First-principles data

cubic TaRhCo4 (space group No. 216), Mo replacing Ta, 1 in 4 | GGA-PBEsol | substitutional energy 1.13 eV
triclinic KGeTe3 (space group No. 2), (001) surface plane, 13.0 Å film | GGA-PBEsol | IP 3.75 eV
MgCdHg3Te5 (space group Cm), P substituting for Te (next to 3 Cd and 1 Hg), 1 in 15 | mBEEF (remark: doubtful: it includes the strain energy of another functional's geometry) | substitutional energy 1.51 eV
tetragonal Ca3ScAu4 (space group No. 123), Zn replacing Au (14-fold site), 1 in 16 | r2SCAN+SOC (remark: doubtful: it includes the strain energy of another functional's geometry) | substitutional energy 1.22 eV
trigonal Sn3Br2I4 (space group No. 164), Se replacing Br, 12.5% Se | vdW-DF2 (remark: doubtful) | total spin moment per cell 0.929 μ_B
V5W4Cr (space group P4/mmm), (101) surface, 11.8 Å film | GGA-PBEsol | density of electronic states g(E) within roughly 0.2 eV on either side of the Fermi level 0.917 states/eV per atom
Sc2Fe3Cu (space group P63/mmc), (10-10) surface, 12.5 Å film | r2SCAN+rVV10 | density of electronic states g(E) within roughly 0.2 eV on either side of the Fermi level 0.820 states/eV per atom | spin polarization near the Fermi level -38.79 % | largest local spin magnetic moment μ_spin 2.828 μ_B
L21 MnCo2Sn, Pb replacing Mn, 1 in 8 | DFT-LDA | density of electronic states g(E) within roughly 0.4 eV on either side of the Fermi level 0.514 states/eV per atom | spin polarization near the Fermi level 23.24 % | total spin moment per cell 37.41 μ_B | largest local spin magnetic moment μ_spin 3.489 μ_B
monoclinic Co2Ni3 (space group No. 12) | WC | density of electronic states g(E) within roughly 0.4 eV on either side of the Fermi level 1.187 states/eV per atom | spin polarization near the Fermi level -68.70 % | largest local spin magnetic moment μ_spin 1.700 μ_B
indium nitride (InN), Li replacing In, 1 in 18 | DFT-LDA (remark: doubtful: it includes the strain energy of another functional's geometry) | substitutional energy 2.67 eV
CuAgZnSiS2Te2 (space group C2) | M06-SX | calculated band gap 1.01 eV
monoclinic TaW2MoSe8 (space group No. 8) | r2SCAN+D3(BJ)-ATM (remark: doubtful: it includes the strain energy of another functional's geometry) | formation energy per atom -0.72 eV/atom
trigonal Pd6Sb2P (space group No. 157), neutral Pd monovacancy (11-fold site), 27-atom cell, from the pure elements | PET-MAD-S 1.6 (machine-learned potential) | formation energy E_f 0.58 eV
monoclinic NbMo5 (space group No. 12), W replacing Nb, 1 in 6 | HSE03 | density of electronic states g(E) within roughly 0.4 eV on either side of the Fermi level 0.458 states/eV per atom
tetragonal K2HgSiTe4 (space group No. 121), Au replacing Hg, 1 in 4 | r2SCAN+SOC | substitutional energy 1.06 eV
rhombohedral Mg2In3 (space group No. 166) | DFT-LDA (remark: doubtful: it includes the strain energy of another functional's geometry) | formation energy per atom -0.07 eV/atom